VPd3Se4 [P-43m], on the lattice of VNi3Se4
functional: hybrid DFT (HSE06)
remark: without LO-TO splitting
highest phonon wavenumber at q = 0 (without LO–TO splitting): 288 cm⁻¹

CS14 [R-3m], at 4.5 GPa
functional: BEEF-vdW
remark: without LO-TO splitting
highest phonon wavenumber at q = 0 (without LO–TO splitting): 1521 cm⁻¹

IrGa2 [Fm-3m]
functional: AM05+SOC
remark: without LO-TO splitting
highest phonon wavenumber at q = 0 (without LO–TO splitting): 189 cm⁻¹

NaBaSF [P4/nmm], +3.6% uniaxial strain along [001], other dimensions held
functional: DFT (r2SCAN)
remark: without LO-TO splitting
highest phonon wavenumber at q = 0 (without LO–TO splitting): 313 cm⁻¹